[DFT (PBEsol)] SrAg3Ga2 intermetallic [P-1, No. 2], neutral C interstitial defect (C_i), 24-atom cell: density of states within about 0.4 eV of the Fermi level = 0.420 states/eV per atom
[DFT (PBEsol)] RhNi3 intermetallic [P6_3/mmc, No. 194], (10-10) face, 8.8 Å film: surface energy = 2.38 J/m²
[HSE06 hybrid DFT] lithium oxide [Fm-3m, No. 225], Re substitutional on Li (Re_Li), 2.5% Re: calculated widest gap near the Fermi level = 1.853 eV, calculated gap between filled and empty levels = 1.853 eV, net spin moment of the cell = 2 μB, largest spin moment on one atom = 0.985 μB [measured: undoped Li2O (Fm-3m): band gap = 8.0 eV (single crystal)]
[BEEF-vdW] TaCoTe2 (tantalum cobalt telluride) [P2_1/c, No. 14], two-dimensional crystal, 1 layer: density of states within about 0.2 eV of the Fermi level = 0.534 states/eV per atom
[DFT (PBEsol)] (11-20)-oriented ordered In0.6Al0.4P0.6Sb0.4 surface [R3m, No. 160], 6.3 Å film: ionization potential = 5.08 eV
[HSE06 hybrid DFT] Zr3NbC4 [Cmmm], Hf substituting for Zr (site 1 of 2), 1 in 12 (remark: doubtful: it includes the strain energy of another functional's geometry): substitution energy = -0.04 eV
[HSE06 hybrid DFT] ScVAu4 intermetallic [P4/mmm, No. 123] (remark: doubtful: it includes the strain energy of another functional's geometry): energy of formation = -0.56 eV per atom
[DFT-LDA] MgScPt [P31m], Au substituting for Pt (next to 6 Mg and 3 Sc), 1 in 18 (remark: doubtful: it includes the strain energy of another functional's geometry): substitution energy = 0.87 eV